LAK gives cubic SnMg2Se4 in Fd-3m a me* of 0.07 m_e.

DFT-PBEsol gives orthorhombic B3AlNP3 in Amm2 (remark: doubtful: the gap is so narrow that the bands may be inverted) a me* of 0.34 m_e.

rVV10 gives rhombohedral ZnPbTe2 in R3m (under biaxial strain of +2% in the (0001) plane) a me* of 0.44 m_e.

HSE06+D3 predicts that cubic Kr in Fm-3m has a me* of 0.53 m_e. Experimentally, Kr (solid, Fm-3m) has an electron mass of 0.5 m_e (from Wannier series of methyl iodide impurity, impurity absorption spectra).

LAK predicts that cubic TiMg6O8 in Fm-3m (ε_[001] = +1%, uniaxial) (remark: doubtful) has a me* of 3.17 m_e.

vdW-DF2 gives rhombohedral In2BaO4 in R-3m a me* of 0.33 m_e.

DFT-r2SCAN predicts that monoclinic ordered PbS0.75Te0.25 in C2/m (remark: doubtful) has a me* of 0.16 m_e.

rVV10 gives C12H8AgN5O3 in C2 (at 2 GPa) a me* of 2.10 m_e.

DFT-PBEsol gives trigonal WGaAlO6 in P-31c (remark: doubtful) a me* of 1.73 m_e.

HSEsol predicts that monoclinic C18H12N2Te2 in C2 has a me* of 1.04 m_e.

DFT-PBEsol gives Cd6S2Se3Te in Pm (-1.6% uniaxial strain along [001]) a me* of 0.06 m_e.

DFT-PBEsol gives monoclinic InScO3 in P2/m a me* of 0.56 m_e.

non-SCC DFTB+LJ (tight binding) predicts that crystalline borazine (BNH2) (under 1.5 GPa pressure) (remark: doubtful) has a me* of 7.66 m_e.

r2SCAN+D3(BJ) gives monoclinic N2Se3O in Cc (remark: doubtful) a me* of 2.73 m_e.

r2SCAN+rVV10 gives HfSn4Se10 in P-3m1 (+1% biaxial strain in the (0001) plane, other dimensions held) a me* of 0.48 m_e.

DFT-PBEsol gives scheelite-type WBaO4 in I41/a (+2.25% shear, axes [001] and [110]) (remark: doubtful) a me* of 1.61 m_e.